First-principles data

With r2SCAN, we obtain for Al4Pt3PdSr2 (P-4m2) a N(EF) including spin-orbit coupling of 0.45 per eV per atom.

Calculations on Ga2Zr2Hf (P4/mbm) with r2SCAN yield a N(EF) including spin-orbit coupling of 0.85 per eV per atom.

Calculations on Sn4AuAg (P2/m) with r2SCAN yield a N(EF) including spin-orbit coupling of 0.44 per eV per atom.

Calculations on AlPt4Si (P4/mmm) with r2SCAN yield a N(EF) including spin-orbit coupling of 0.14 per eV per atom and an atomisation energy per atom including spin-orbit effects of 5.63 eV atom⁻¹.